DFT results

PBEsol gives Ca2Li8As3P (Pm) a mean separation ⟨d⟩ between phosphorus and its 10 closest neighbors of 2.754 Å and a mean separation ⟨d⟩ between arsenic and its 10 closest neighbors of 2.785 Å.